crystal  symmetry  theory  remark  mixing enthalpy with respect to Pmm2 Zn8SeTe7 and Pmm2 Cd8SeTe7 [meV atom⁻¹]
Zn3Cd5SeTe7  No. 25  HSE06  doubtful: it includes the strain energy of another functional's geometry  9.507
ZnCd7SeTe7  Pmm2  HSE06  doubtful: it includes the strain energy of another functional's geometry  10.90